Computed values

tetragonal Mn3Ni4Ge in #123
functional: r2SCAN
crystal density: 7.98 g/cm3
energy above the convex hull of competing phases: 43 meV atom⁻¹
atomisation energy per atom: 4.29 eV atom⁻¹
DOS(EF): 0.35 per eV per atom

orthorhombic barium selenide in #63
functional: r2SCAN+rVV10
crystal density: 5.61 g/cm3
energy above the convex hull of competing phases: 150 meV atom⁻¹
atomisation energy per atom: 4.71 eV atom⁻¹
experiment: BaSe (B1, Fm-3m): density 5.02 g/cm³; BaSe (Fm-3m): cohesive energy 800 kJ/mol (heats of formation)

orthorhombic FeGeTe3 in #31
functional: r2SCAN+rVV10
crystal density: 7.00 g/cm3
energy above the convex hull of competing phases: 32 meV atom⁻¹
atomisation energy per atom: 3.36 eV atom⁻¹

Ti2Si5 in Cmcm
functional: r2SCAN
crystal density: 3.79 g/cm3
energy above the convex hull of competing phases: 60 meV atom⁻¹
atomisation energy per atom: 5.08 eV atom⁻¹
DOS(EF): 0.25 per eV per atom